DFT (PBEsol) predicts that InAuAl2P4 (Pmm2) (on the lattice of InGaAl2P4) has a D(E) averaged from about 0.2 eV below to about 0.2 eV above EF of 0.502 states/eV per atom.

DFT (PBE) gives a two-dimensional (2D) nanosheet of WMoO6 a lattice parameter a of 3.724 Å, a unit cell dimension b of 3.851 Å, an average nearest-neighbour interatomic distance of 1.786 Å, a z_max − z_min of the atomic positions of 6.440 Å, a shortest W–X distance (X in the first shell) of 1.706 Å and a first-shell W bond distance (max.) of 2.041 Å.

MACE-MPA-0+D3(BJ) (machine-learned potential) gives Al4TeSeS2 (P3m1) a shear modulus (VRH average) of 13.45 GPa, a Young's modulus E in the Hill approximation of 34.60 GPa, an elastic stiffness coefficient c11 of 63.51 GPa, an elastic stiffness coefficient c12 of 22.82 GPa, an elastic stiffness coefficient c13 of 16.67 GPa and an elastic stiffness coefficient c33 of 27.30 GPa.

SCAN predicts that Mg4Se3Te (Cm) (remark: doubtful: it includes the strain energy of another functional's geometry) has an enthalpy of formation of -1.31 eV/atom.

hybrid DFT (HSE06) predicts that spinel CdY2S4 (Fd-3m) has a calculated Eg (direct) of 2.103 eV.

DFT (PBE) gives AuGa (P3m1) a density of 12.00 g cm⁻³, an average nearest-neighbour interatomic distance of 2.740 Å, a lattice parameter a of 3.208 Å, a cell parameter along the c axis of 24.85 Å and a mean first-shell distance ⟨R⟩ for the Ga site of 2.833 Å.

optB88-vdW gives Mn3Ir (P63/mmc) (uniaxial strain ε = -2.25% along [1-100]) a D(E) averaged from about 0.2 eV below to about 0.2 eV above EF of 1.093 states/eV per atom.

LDA (VWN) gives SnGeO2 (P4/nmm) (+0.8% biaxial strain in the (001) plane) a CBM effective mass of 0.29 m_e.